## In3GaP3As (R3m), -2% biaxial strain in the (0001) plane
DFT-PBE results
strain energy E_s: 8.470 meV per atom
avg. in-plane stress (+ = tension): -2.684 GPa

## Pb2AlNbO6 (P4/mmm), +1% biaxial strain in the (100) plane
DFT-PBE results
strain energy E_s: 2.153 meV per atom
avg. in-plane stress (+ = tension): 2.999 GPa

## Ca₄ZnO₅ (I4/mmm), uniaxial strain ∥ [001]: +3%, transverse dimensions constant
PET-MAD-S 1.6+D3(BJ) (machine-learned potential) results
strain energy E_s: 7.696 meV per atom
σ (uniaxial, tension positive): 5.992 GPa

## MgNi2-type TiCo₂, +2% axial strain in the [0001] direction
SevenNet-l3i5 (machine-learned potential) results
strain energy E_s: 2.822 meV per atom
σ (uniaxial, tension positive): 3.692 GPa

## α-tungsten, (110) plane strained biaxially by +0.75%
GFN1-xTB (tight binding) results
strain energy E_s: 3.385 meV per atom
avg. in-plane stress (+ = tension): 3.916 GPa

## K₂TaNbO₆ (R3m), (0001) plane strained biaxially by +0.75%
DFT-PBE results
strain energy E_s: 1.086 meV per atom
avg. in-plane stress (+ = tension): 2.019 GPa

## CoNiO₃ (R3̄), (0001) plane strained biaxially by -4.5%
CHGNet 0.3.0 (machine-learned potential) results
strain energy E_s: 19.48 meV per atom
avg. in-plane stress (+ = tension): -8.055 GPa

## BiSbAs₂O₈ (Pm), uniaxial strain ∥ [001]: +3%, transverse dimensions constant
rVV10 results
strain energy E_s: 2.494 meV per atom
σ (uniaxial, tension positive): 1.640 GPa

## tantalum pentoxide (Pmm2), (001) plane strained biaxially by +1%
SevenNet-0 (machine-learned potential) results
remark: doubtful
strain energy E_s: 3.538 meV per atom
avg. in-plane stress (+ = tension): 4.347 GPa

## YScIn2N4 (Fmmm), +1.5% uniaxial strain along [010]
PET-OMat-S (machine-learned potential) results
strain energy E_s: 1.615 meV per atom
σ (uniaxial, tension positive): 2.599 GPa

## hafnium oxide (C2/m), (100) plane strained biaxially by -1.6%
vdW-DF2 results
strain energy E_s: 6.188 meV per atom
avg. in-plane stress (+ = tension): -4.095 GPa

## K₃TaNb₂O₉ (Amm2), (100) plane strained biaxially by +1.5%
MACE-MPA-0 (machine-learned potential) results
strain energy E_s: 2.764 meV per atom
avg. in-plane stress (+ = tension): 2.017 GPa

## silica (P6₂22), -3% (0001) biaxial strain, out-of-plane dimension fixed
DFT-PBEsol results
remark: doubtful
strain energy E_s: 23.12 meV per atom

## SrLaFeTiO₆ (F4̄3m), -1.5% axial strain in the [111] direction
CHGNet 0.3.0 (machine-learned potential) results
strain energy E_s: 0.186 meV per atom
σ (uniaxial, tension positive): -3.115 GPa

## CdZnO₂ (P3m1), (0001) plane strained biaxially by +1.2%
PET-OMAD-S (machine-learned potential) results
strain energy E_s: 1.938 meV per atom
avg. in-plane stress (+ = tension): 1.796 GPa

## InAl₃NAs₃ (Cm), (001) plane strained biaxially by +1%
GFN1-xTB (tight binding) results
strain energy E_s: 0.845 meV per atom
avg. in-plane stress (+ = tension): 0.691 GPa

## SnPb₂S₃ (Immm), (001) plane strained biaxially by +3%
LAK results
strain energy E_s: 14.52 meV per atom
avg. in-plane stress (+ = tension): 2.738 GPa

## Ti₄CN (I4̄m2), (001) plane strained biaxially by -0.5%
PET-MAD-S 1.6 (machine-learned potential) results
strain energy E_s: 0.837 meV per atom
avg. in-plane stress (+ = tension): -2.090 GPa

## Sr₂BiTaO₆ (Amm2), +4.5% shear, axes [001] and [100]
DFT (LDA) results
strain energy E_s: 1.002 meV per atom
shearing stress (τ): 0.425 GPa

## MoSeTe, 2D sheet, under an in-plane biaxial strain of +2.4%
CHGNet 0.3.0 (machine-learned potential) results
strain energy E_s: 7.931 meV per atom
average in-plane stress (tensile positive): 1.215 N/m

## HgZn3S4 (P-4m2), +1.2% biaxial strain in the (001) plane
DFT-PBEsol results
strain energy E_s: 1.385 meV per atom
avg. in-plane stress (+ = tension): 0.891 GPa

## hexagonal tungsten trioxide (P6/mmm), (101̄0) plane strained biaxially by -3%
SevenNet-0 (machine-learned potential) results
strain energy E_s: 41.95 meV per atom
avg. in-plane stress (+ = tension): -15.19 GPa

## β-tin-type InSb (I-4m2), +1.6% biaxial strain in the (001) plane
DFT-PBEsol results
remark: doubtful
strain energy E_s: 5.361 meV per atom

## SnGe (Pmma), uniaxial strain ∥ [100]: +1.6%, transverse dimensions constant
LAK results
strain energy E_s: 2.163 meV per atom
σ (uniaxial, tension positive): 1.371 GPa